DFT results

hexagonal CsHg(NO3)Cl2 (No. 194) by r2SCAN -> mean atoms-in-molecules (AIM) charge on Cs 0.90 e, mean atoms-in-molecules (AIM) charge on Hg 0.95 e, mean atoms-in-molecules (AIM) charge on N 0.88 e, mean atoms-in-molecules (AIM) charge on Cl -0.50 e, mean atoms-in-molecules (AIM) charge on O -0.58 e
Sc4Ir5Zn (P4/mmm) by r2SCAN -> mean atoms-in-molecules (AIM) charge on Sc 1.63 e, mean atoms-in-molecules (AIM) charge on Ir -1.41 e, mean atoms-in-molecules (AIM) charge on Zn 0.53 e
orthorhombic ScZr2Ni4Ge2Si2 (No. 71) by r2SCAN -> mean atoms-in-molecules (AIM) charge on Sc 1.53 e, mean atoms-in-molecules (AIM) charge on Zr 1.64 e, mean atoms-in-molecules (AIM) charge on Ni -0.54 e, mean atoms-in-molecules (AIM) charge on Ge -1.10 e, mean atoms-in-molecules (AIM) charge on Si -0.22 e
orthorhombic TbBS3 (No. 33) by r2SCAN -> mean atoms-in-molecules (AIM) charge on Tb 2.00 e, mean atoms-in-molecules (AIM) charge on B 1.78 e, mean atoms-in-molecules (AIM) charge on S -1.26 e
tetragonal NiPdAg (No. 129) by r2SCAN -> mean atoms-in-molecules (AIM) charge on Ni 0.16 e, mean atoms-in-molecules (AIM) charge on Pd -0.23 e, mean atoms-in-molecules (AIM) charge on Ag 0.07 e
triclinic Ca9Y3Co4O24 (No. 1) by r2SCAN+U -> mean atoms-in-molecules (AIM) charge on Ca 1.58 e, mean atoms-in-molecules (AIM) charge on Y 2.22 e, mean atoms-in-molecules (AIM) charge on Co 1.75 e, mean atoms-in-molecules (AIM) charge on O -1.16 e
K2Cu3Zn(PO4)3F (P21/m) by r2SCAN+U -> mean atoms-in-molecules (AIM) charge on K 0.89 e, mean atoms-in-molecules (AIM) charge on Cu 1.30 e, mean atoms-in-molecules (AIM) charge on Zn 1.41 e, mean atoms-in-molecules (AIM) charge on P 3.87 e, mean atoms-in-molecules (AIM) charge on O -1.50 e, mean atoms-in-molecules (AIM) charge on F -0.75 e
orthorhombic YIn5 (No. 65) by r2SCAN -> mean atoms-in-molecules (AIM) charge on Y 1.47 e, mean atoms-in-molecules (AIM) charge on In -0.29 e